[DFT (r2SCAN)] Rh4Ru (space group I4/m): formation enthalpy = 0.02 eV per atom
[GAM] Al2Cu3NiHf2 (space group P3m1) (remark: doubtful: it includes the strain energy of another functional's geometry): formation enthalpy = -0.22 eV per atom
[mBEEF] WRh5 (space group Amm2) (remark: doubtful: it includes the strain energy of another functional's geometry): formation enthalpy = -0.14 eV per atom
[r2SCAN+SOC] Pd5Te (space group Cmmm) (remark: doubtful: it includes the strain energy of another functional's geometry): formation enthalpy = -0.16 eV per atom
[MACE-MPA-0 (machine-learned potential)] W4ZrHf (space group F-43m): formation enthalpy = -0.16 eV per atom
[DFT (PBEsol)] Ga2Co (space group I4/mmm): formation enthalpy = -0.25 eV per atom
[r2SCAN+D3(BJ)] VZr3Te8 (space group R-3m): formation enthalpy = -0.87 eV per atom
[PET-OMAD-S+D3(BJ) (machine-learned potential)] Ga2AlB2P5 (space group Cm): formation enthalpy = -0.30 eV per atom